Simulation summary

HSE06 ΔSCF on r2SCAN geometries gives the Ca–H complex (Ca_La–H_i) in rhombohedral LaAlO3 (charge 0, atom: Ca with 1 H at 2.26 Å, 11 O at 2.42 to 2.98 Å and 2 Al at 3.05 to 3.06 Å, part of the defect) (remark: such values missed their lab check, which had only other elements) a core-level Ca 2p binding-energy shift (relative to Ca on La's site at charge -1) of -0.08 eV.

HSE06 ΔSCF on r2SCAN geometries predicts that the Ca–S complex (Ca_Ga–S_N) in alpha-GaN (charge 0, atom: Ca with 4 N at 2.19 to 2.56 Å and 1 S at 2.53 Å, part of the defect) (remark: such values missed their lab check, which had only other elements) has a core-level Ca 2p binding-energy shift (relative to Ca on Ga's site at charge -1) of 0.30 eV.